DFT results

Formula, Theory, Proportion of atoms substituted into the seed layer by exchange [%]
homoepitaxial growth of Pd on Pd(100) at 445 K with a flux of 0.01 ML s⁻¹, PBE hop and exchange barriers with kinetic Monte Carlo, 0.0
"Al/Al(100) at −2% strain, 240 K and 0.5 ML/s", PBE hop and exchange barriers with kinetic Monte Carlo, 0.0